Simulation summary

1. Bi adatom on free-standing monolayer 2H-MoSe2: r2SCAN+rVV10 most stable charge state for EF at midgap 0.00 e
2. tantalum carbide (Fm-3m, cubic), randomly distributed substitutional Ru on Ta sites, 12.0 per 100 lattice sites, or 24% of the Ta sites: LDA on PBEsol geometries N(EF) 0.28 states/(eV atom)
3. InGaZnO4 (amorphous, quench rate = 3 K/ps), In atom (bonded to 6 O at 2.10 to 2.25 Å), defect-free, quenched sample 3: r2SCAN with semicore states (remark: such values missed their lab check, which had only other elements; a learned potential made the glass) ¹¹⁵In quadrupolar coupling constant C_Q -213 MHz
4. gas-phase reaction SiH3OC(CF3)(CHC(CF3)(O)) → Hhfac + SiH2, Hhfac: hexafluoroacetylacetone (enol): CCSD(T)//PBE0-D3(BJ) (remark: not checked against measurements) reaction enthalpy at 298 K 278.1 kJ mol⁻¹
5. Br⁻ + SbOBr dissociation channel of isolated SbOBr2⁻: ωB97M-V//ωB97X-D3(BJ) (remark: not checked against measurements) dissociation energy D_0 2.04 eV
6. Mo(CO)6 adsorbed on amorphous SiO2 with 4.1 Si-CH3 per nm², coverage 0.69 per nm², intact: r2SCAN+rVV10 (remark: one small patch, and a learned potential made the glass) surface distortion energy 0.01 eV, ΔE_def of the adsorbate 0.01 eV, interaction energy of the strained adsorbate and surface in the distortion/interaction analysis -0.57 eV, nonlocal dispersion contribution to the adsorption energy -0.39 eV
7. Al on Ga's site with added H near the interface of amorphous Al2O3 on amorphous InGaZnO4, 6.3 Å into the amorphous InGaZnO4 from interface 1: r2SCAN (remark: one site in one model; includes a wider rearrangement of the stack; not checked against measurements) energy to release H to an interstitial site 4.7 Å into amorphous InGaZnO4, Fermi level at the VBM of amorphous InGaZnO4 -0.08 eV, binding energy of H relative to interstitial H at 4.7 Å into the amorphous InGaZnO4, positive for bound, EF at the a-InGaZnO4 midgap -0.08 eV, binding energy relative to interstitial H 4.7 Å into amorphous InGaZnO4, bound positive, Fermi level at the amorphous InGaZnO4 conduction band edge -0.08 eV
8. Se–Sn pair (neutral atoms, isolated), lowest electronic state found, relative to the separate atoms: scalar-relativistic LDA (remark: not checked against measurements) interaction potential at an internuclear distance of 0.7 Å 827.3 eV, interaction potential at an internuclear distance of 0.8 Å 504.1 eV, interaction potential at an internuclear distance of 0.9 Å 306.1 eV, interaction potential at an internuclear distance of 1 Å 188.4 eV, interaction potential at an internuclear distance of 1.1 Å 118.4 eV, interaction potential at an internuclear distance of 1.2 Å 75.44 eV
9. Pca2_1 HfO2:(Al,Si) with 12.5% Al and 6.25% Si on the cation sublattice and 3.12% charge-compensating V_O on the O sublattice, stress-free, one quasi-random Hf26Al4Si2O62 cell: r2SCAN (remark: not checked against measurements) ⟨ε∞⟩ 4.37
10. rutile TiO2 with 1 Y for Ti and 1 F for O in 8 formula units, lowest arrangement found, stress-free, space group Cm, the ideal rutile cell's axes a ≤ b, single domain at 0 K and fixed strain: LDA (remark: the same calculation in r2SCAN+rVV10 missed its lab check; undoped rutile TiO2 comes out much too soft) large-signal permittivity along c over ±1 MV/cm 63.2, field-induced polarization at 1 MV/cm along the c axis 5.51 μC/cm2, dielectric energy density at an applied field of 1 MV/cm in the c direction 2.74 J/cm³
11. Mo at the (21-31) twin boundary in hcp Ru, substituting for Ru, 3.21 solute atoms per nm²: r2SCAN + Landauer transport (remark: this method missed its lab check on pure metals' clean boundaries; may not be converged) additional specific resistance due to the solute 0.066 fΩ m², specific resistance 0.834 fΩ m², average probability of electron reflection 55.8 %, Landauer G/A 0.6695 ×10¹⁵ S/m²
12. formation of 2 SiH3* from Si2H6* on the Ru/Si termination of CsCl-type RuSi(110): harmonic transition-state theory on rev-vdW-DF2 (remark: this method missed its lab check on barriers; it probably has a faster way to split) log10 of the site-normalized backward rate constant in s⁻¹ at unit coverages, 300 °C 5.6, log10 of the reaction probability per incident gas molecule at 300 °C 0.0
13. gas-phase dissociation Te(tBu)2⁻ (in loosely held pieces) → Te(tBu) + tBu⁻: ωB97M-V//ωB97X-D3(BJ) (remark: not checked against measurements) dissociation energy D_0 2.13 eV
14. hydroxylated monoclinic HfO2(-111) surface (2.3 terminal OH/nm², 2.3 bridging OH/nm²), C atom (bonded to F and 2 C, and to Hf of the surface) of intact adsorbed hexafluorobutadiene, coverage 0.76 per nm²: HSE06 ΔSCF on r2SCAN+rVV10 geometries (remark: not checked against measurements; a bond of the surface opens) core-level C 1s binding-energy shift (relative to C bonded to 2 C and F in gaseous C4F6) -3.30 eV
15. Al3Ti (I4/mmm), free-standing 0.64 nm thick (001) film, D022 structure, 3 atomic layers, both faces Al-terminated, 300 K, current along [110]: PBEsol on rescaled r2SCAN geometries (remark: not checked against measurements) width-normalized ballistic conductance 5.12 G₀/nm, ballistic conductance per unit cross-sectional area 0.619 ×10¹⁵ S/m², ballistic conductance per unit area normalised by its bulk value 1.26, (σ/τ)/(σ/τ)_bulk at equal constant τ 1.02
16. bixbyite In2O3 (Ia-3), Co on In's site, in its lowest form at each charge: r2SCAN (remark: the supercell may bias an open shell's anisotropy; not checked against measurements) strain derivative of the defect formation energy, dE_f/dε, for biaxial tension in the (001) plane, q = +1, EF at the VBM 125 meV/%, rate of change of the formation energy with uniaxial-stress tensile strain along [110], q = +1, Fermi energy at the valence band edge, lowest value over orientations 29 meV/%, maximum strain derivative of the defect formation energy over orientations, uniaxial tension along [110], charge state +1, Fermi level at the VBM 55 meV/%